DFT results

MoSi₂ [I4/mmm, #139], suspended (001)-oriented film, 0.78 nm in thickness,, 6 atomic layers, both faces Si-terminated and cut 1.29 Å above the next Mo layer, with 9.7 N atoms/nm² adsorbed in an ordered layer on the top face, 300 K, current along [010]
functional: PBEsol on rescaled r²SCAN geometries
remark: not checked against measurements; for the clean film: very sensitive to the Fermi level
ratio to the clean film's ballistic conductance (along the same crystal direction): 1.30

CoSi [P213], free-standing 0.66 nm thick (100) film, 12 atomic layers, both faces Co/Si-terminated and cut 0.87 Å above the next Co/Si layer, with 5.2 O atoms/nm² adsorbed in an ordered layer on the top face, 300 K, current along the more conductive in-plane <100> axis
functional: DFT-r2SCAN
remark: not checked against measurements; magnetic here, unlike the bulk, perhaps spuriously; for the clean film: functionals differ widely on its moments
ratio to the clean film's ballistic conductance (along the same crystal direction): 0.799

Mo [Im-3m], free-standing 1.1 nm thick (100) film, 7 atomic layers, with 10.1 Cl atoms/nm² adsorbed in an ordered layer on the top face, 300 K, current along [011]
functional: RPBE on rescaled r²SCAN geometries
remark: not checked against measurements; the adsorbed atoms are so close that they probably repel and overlap; for the clean film: functionals differ widely on its moments
ratio to the clean film's ballistic conductance (along the same crystal direction): 0.791

NiSi₂ [Fm3̄m, #225], suspended (111)-oriented film, 0.62 nm in thickness,, 6 atomic layers, both faces Si-terminated and cut 0.78 Å above the next Ni layer, with 8 O atoms/nm² adsorbed in an ordered layer on the top face, 300 K, current along [1-21]
functional: RPBE on rescaled r²SCAN geometries
remark: not checked against measurements; for the clean film: a slightly lower magnetic state may exist
ratio to the clean film's ballistic conductance (along the same crystal direction): 0.590

NbAs [I41md], free-standing 0.59 nm thick (001) film, 4 atomic layers, unlike faces with the top one Nb-terminated, with 8.3 Cl atoms/nm² adsorbed in an ordered layer on the top face, 300 K, current along the less conductive in-plane <100> axis
functional: DFT-r2SCAN
remark: not checked against measurements; for the clean film: magnetic here, unlike the bulk, perhaps spuriously
ratio to the clean film's ballistic conductance (along the same crystal direction): 0.794

Rh [Fm3̄m, #225], suspended (111)-oriented film, 1.76 nm in thickness,, 8 atomic layers, with 8 N atoms/nm² adsorbed in an ordered layer on the top face, 300 K, current along [1-21]
functional: RPBE on rescaled r²SCAN geometries
remark: not checked against measurements; functionals differ widely on its moments; for the clean film: the relaxation wasn't fully converged
ratio to the clean film's ballistic conductance (along the same crystal direction): 0.913

NiSi [Pnma, #62], suspended (001)-oriented film, 0.84 nm in thickness,, 12 atomic layers, both faces Si-terminated and cut 0.59 Å above the next Ni layer, with 5.9 H atoms/nm² adsorbed in an ordered layer on the top face, 300 K, current along [010]
functional: PBEsol on rescaled r²SCAN geometries
remark: not checked against measurements; for the clean film: a slightly lower magnetic state may exist
ratio to the clean film's ballistic conductance (along the same crystal direction): 0.849

RuAl [Pm3̄m, #221], suspended (110)-oriented film, 1.9 nm in thickness,, 9 atomic layers, with 7.9 H atoms/nm² adsorbed in an ordered layer on the top face, 300 K, current along [001]
functional: RPBE on rescaled r²SCAN geometries
remark: not checked against measurements; a slightly lower magnetic state may exist; for the clean film: functionals differ widely on its moments
ratio to the clean film's ballistic conductance (along the same crystal direction): 0.939

NiAl [Pm-3m], free-standing 0.72 nm thick (100) film, 5 atomic layers, both faces Al-terminated, with 6.1 F atoms/nm² adsorbed in an ordered layer on the top face, 300 K, current along [011]
functional: DFT-r2SCAN
remark: not checked against measurements; for the clean film: a slightly lower magnetic state may exist
ratio to the clean film's ballistic conductance (along the same crystal direction): 0.658

TaN [P6̄m2, #187], suspended (0001)-oriented film, 0.72 nm in thickness,, 5 atomic layers, both faces Ta-terminated, with 6.7 O atoms/nm² adsorbed in an ordered layer on the top face, 300 K, current along [11-20]
functional: PBEsol on rescaled r²SCAN geometries
remark: not checked against measurements; a slightly lower magnetic state may exist; for the clean film: functionals differ widely on its moments
ratio to the clean film's ballistic conductance (along the same crystal direction): 0.934

Ir [Fm3̄m, #225], suspended (110)-oriented film, 0.68 nm in thickness,, 5 atomic layers, with 9.5 O atoms/nm² adsorbed in an ordered layer on the top face, 300 K, current along [001]
functional: DFT-r2SCAN
remark: not checked against measurements; for the clean film: magnetic here, unlike the bulk, perhaps spuriously; for the clean film: functionals differ widely on its moments
ratio to the clean film's ballistic conductance (along the same crystal direction): 0.526

TiSi₂ [Fddd, #70], suspended (001)-oriented film, 1.07 nm in thickness,, with a the shortest axis and c the longest, 5 atomic layers, with 5.1 O atoms/nm² adsorbed in an ordered layer on the top face, 300 K, current along [1-10]
functional: RPBE on rescaled r²SCAN geometries
remark: not checked against measurements; for the clean film: functionals differ widely on its moments
ratio to the clean film's ballistic conductance (along the same crystal direction): 1.13

Al3Sc [Pm-3m], free-standing 0.71 nm thick (111) film, 3 atomic layers, with 3.5 O atoms/nm² adsorbed in an ordered layer on the top face, 300 K, current along [1-21]
functional: DFT-r2SCAN
remark: not checked against measurements; for the clean film: very sensitive to the Fermi level
ratio to the clean film's ballistic conductance (along the same crystal direction): 1.04